* loss of one H atom from adsorbed AlHF2 to the W(110) surface, leaving AlF2* and H*: rev-vdW-DF2 (remark: this method missed its lab check) energy barrier for the surface reaction from the adsorbed initial state 0.02 eV, transition-state energy referenced to the vapor-phase reactant -2.46 eV
* amorphous In-Ga-Zn oxide (In:Ga:Zn = 1:3:2), O atom (bonded to 1 Ga and 3 Zn; 2.79 Å from the defect) at interstitial H (charge -1; as H on metal; nearest metals Ga at 1.6 Å, Ga at 2.4 Å, Zn at 2.4 Å, Ga at 2.8 Å and Zn at 2.9 Å): LAK on r2SCAN geometries (remark: such values missed their lab check; a learned potential made the glass; usually not the lowest form at this charge; includes a lasting rearrangement of the glass) ¹⁷O C_Q -3.20 MHz
* AlN(0001), with NH2 on three in four of the top Al atoms and NH3 on the rest, bis(ethylbenzene)molybdenum adsorbed, 1.00 nm² cell: optB88-vdW//r2SCAN+rVV10 (remark: not checked against measurements; a structure isn't fully relaxed; the polar slab has an unscreened field) energy change on adsorption of the intact molecule (negative if bound) -1.15 eV
* diamond cubic Si, F in an interstitial position complexed with F in an interstitial position (F_{i}–F_{i}), charge-state-specific ground-state geometry: HSE06 hybrid DFT (remark: the pair may not be bound) V_rel (q = +2, EF = VBM) 26.1 Å3, relaxation volume of the defect with charge +2, electron chemical potential at the CBM 20.4 Å3, lowest (most negative or least positive) strain derivative of the formation energy among defect orientations, (001) biaxial tension, charge state +2, Fermi level at the valence band maximum -202 meV/%, maximum dE_f/dε over defect orientations for biaxial tensile strain in the (001) plane, q = +2, EF at the VBM -199 meV/%, minimum ∂E_form/∂ε over orientations, uniaxial tension along [110] with lateral relaxation, charge state +2, Fermi level at Ev -169 meV/%, formation energy change per unit tensile strain under [110] uniaxial stress, highest value over orientations, q = +2, EF at the valence band maximum -17 meV/%
* Ru (P63/mmc), adsorbed atomic H on the (0001) surface, unreconstructed, with the A step (close-packed, with a square microfacet), on the vicinal (01-19) surface with terraces 10.5 Å wide on average, between A and B steps in turn, one H per 8.1 Å of step, with H at the step, bonded to 2 Ru of the step's edge: DFT (PBEsol) height relative to the unrelaxed step edge 0.95 Å, Δx from the unrelaxed step edge (+x towards the lower terrace) 0.55 Å, shortest hydrogen-ruthenium distance 1.80 Å
* vanadium on Mo's site beside a vacancy of Se in free-standing monolayer 2H-MoSe2: r2SCAN+rVV10 (remark: not checked against measurements) binding energy of the complex (neutral pair from neutral constituents, > 0 is attractive) 0.24 eV
* (101) surface of α-cristobalite SiO2 with a single-silanol density of 4.9 nm⁻², C atom (in C7H11Ru; bonded to 2 H, C and Ru; one of 2 alike) of the adsorbed product of the step O-H* + Ru(EtCp)(dmpd) → O-Ru(dmpd)* + EtCpH (dmpd = 2,4-dimethylpentadienyl), surface coverage 0.61 nm⁻²: PBEsol ΔSCF on r2SCAN+rVV10 geometries (remark: its lab check passed, but had no case like this; the product may have lower forms) BE(C 1s) relative to E_vac of the surface prior to adsorption (single-line experimental calibration) 289.78 eV
* gas-phase dissociation SiH3Et → SiH3 + C2H5: r2SCAN-D4//ωB97X-D3(BJ) (remark: not checked against measurements) bond dissociation energy (BDE) at 0 K 3.24 eV
* Rh (Fm-3m), (553) facet, miscut from (111), without reconstruction: r2SCAN+rVV10 on rescaled PBEsol geometries (remark: not checked against measurements; run without spin, though a magnetic state lies lower) electron work function 5.0 eV; vs measured: Rh (fcc, Fm-3m): work function 4.9 eV
* rutile MgF2 (P42/mnm), Sn on Mg's site: HSE06 hybrid DFT (remark: a charge may not be stable) emission FWHM at 300 K for electron capture in charge state +1 0.96 eV
* [Fe(C2H4N4)(OH)(H2O)4]²⁺ dissolved in water, octahedral, sextet, ligand bound by 1 ring N, protonated at ring N; ligand, in any protonation state: 3-amino-1,2,4-triazole: B3LYP-D4/C-PCM with 12 explicit outer waters average Fe–N bond distance to the ligand ring 2.086 Å, mean iron–oxygen distance for coordinated OH⁻ 1.900 Å, mean Fe–O(aqua) distance 2.103 Å, count of donated hydrogen bonds to outer-sphere water 8, number of H-bonds accepted from outer-shell waters 2
* Mo(110) with half a monolayer of O adsorbed at three-fold hollows in a (2×1) pattern, C atom (bonded to 3 H and C; one of 3 alike) of intact adsorbed tBuCOOH, surface coverage 0.89 nm⁻²: r2SCAN on r2SCAN+rVV10 geometries (remark: the hole is probably overscreened in this small cell; a charge-transfer final state, so the main line may lie higher) Bader charge on core-ionised C, counting the hole's positive charge -1.12 e, extra electrons in the adsorbate's Bader volumes with the core hole relative to the ground state (overestimate of charge transfer) 0.47
* gas-phase ion-pair formation e⁻ + RhCp(PH3) → RhCp⁻ + PH3⁺ + e⁻: ωB97M-V//ωB97X-D3(BJ) (remark: not checked against measurements; a ground state's spin is unsure) 0 K thermochemical threshold energy 10.73 eV
* Hf0.5Zr0.5O2:Pb (9.38 cat%) in the monoclinic P21/c phase with compensating V_O on 4.69% of sites, fully relaxed, single Zr15Hf14Pb3O61 SQS: r2SCAN+rVV10 ⟨ε^S⟩, static relative permittivity 23.3, ε_min^S (static, smallest principal value) 19.9, middle eigenvalue of the static dielectric tensor at fixed strain 24.0, largest principal low-frequency dielectric constant, clamped (fixed strain) 26.2
* gaseous WI5⁻, triplet, anion of: tungsten pentaiodide: PBE0-D3(BJ)//ωB97X-D3(BJ) (remark: the singlet is spin-contaminated, so the true gap is probably about twice this) triplet-to-singlet electronic energy change 0.33 eV
* gas-phase dissociative ionization e⁻ + AlMe2(OEt) → AlMe(OEt) + CH3⁺ + 2 e⁻: B2GP-PLYP-D3(BJ)//ωB97X-D3(BJ) (remark: not checked against measurements) 0 K thermochemical threshold energy 13.22 eV
* LuRhSn (P-62m), r2SCAN structure: r2SCAN + SOC resistivity–mean free path product for transport along a, constant-λ approximation 21.9 ×10⁻¹⁶ Ω m², ρ₀λ product along c (constant mean free path approximation) 13.4 ×10⁻¹⁶ Ω m², ρ·λ (constant-MFP model, with ρ taken as 3/Tr σ) 18.1 ×10⁻¹⁶ Ω m²
* the reaction CCHCHC* → CHCHC* + C* on Ir(111): RPBE//rev-vdW-DF2 energy barrier for the surface reaction from the adsorbed initial state 1.69 eV
* alpha-Al2O3 (R-3c), Sb on Al's site, charge 0: r2SCAN meta-GGA 3-atom average of the O net atomic charge (Bader) at 2.1 Å from the defect center -1.60 e, 3-atom average of the O net atomic charge (Bader) at 2.2 Å from the defect center -1.60 e, 4-atom average of the Al net atomic charge (Bader) at 2.9 Å from the defect center 2.51 e, 3-atom average of the O net atomic charge (Bader) at 3.1 Å from the defect center -1.68 e, 2-atom average of the O net atomic charge (Bader) at 3.2 Å from the defect center -1.67 e, 3-atom average of the O net atomic charge (Bader) at 4.2 Å from the defect center -1.67 e
* gas-phase fragmentation of IrF(CO)3⁺ to F⁺ and neutral Ir(CO)3: ωB97M-V//ωB97X-D3(BJ) (remark: not checked against measurements) ΔE_diss(0 K) 13.25 eV
* O2 interstitial in amorphous Ga-Zn oxide with a cation ratio of Ga:Zn = 2:1, void-edge site that at charge 0 holds end-on triplet O2, distal O not bonded to a metal, proximal O 2.49 Å from Zn, EF at the conduction band bottom, measured against gas-phase O2: HSE06 hybrid DFT (remark: a learned potential made the glass; not checked against measurements, and a related check on crystals missed; without dispersion; one site in one model) formation energy at charge 0 0.85 eV, formation energy at charge -1 -0.81 eV, formation energy at charge -2 -2.23 eV
* gas-phase oxidative addition Rh(C2H4)2(acac) + NH3 → RhH(C2H4)2(acac)(NH2), acac: acetylacetonate: PW6B95-D3(BJ)//ωB97X-D3(BJ) (remark: the same calculation in ωB97M-V missed its lab check on activation energies) singlet TS enthalpy relative to isolated reactants (T = 298 K) 170.4 kJ mol⁻¹
* Hf0.5Zr0.5O2 (polar orthorhombic Pca2₁) doped with Sc on 6.25% of the cation sublattice and charge-balanced by vacancies on 1.56% of O sites, lattice-matched to the polar phase's (111) plane under -2% biaxial strain, own minimum-energy orientation, cation disorder from a single Hf15Zr15Sc2O63 SQS: r2SCAN+rVV10 cell volume per cation 32.76 Å3, σin-plane, mean (+ tensile, − compressive) -8.1 GPa
* single As impurity on a subsurface Ni site 2.0 Å deep in ferromagnetic Ni(111): rev-vdW-DF2 As height above the topmost atoms of the clean surface -1.96 Å, Δr(As) relative to the lattice site 0.03 Å, nearest-neighbor As–Ni distance 2.47 Å, partial charge on As from Bader analysis 0.02 e, change in the slab's magnetic moment -2.7 μB, largest host-lattice atomic displacement u_max 0.05 Å